PET-MAD-S 1.6 (machine-learned potential) gives La3RuGa (space group Fmmm, orthorhombic) a volume of 26.0 Å³ per atom.
PET-MAD-S 1.6 (machine-learned potential) predicts that Ti4C2AsSe (space group P-6m2, hexagonal) has a shear modulus (Hill average) of 121.5 GPa, a Young's modulus (Hill average) of 286.0 GPa, an elastic constant C11 of 279.3 GPa, an elastic constant C12 of 72.63 GPa, an elastic constant C13 of 76.64 GPa and an elastic constant C33 of 321.5 GPa.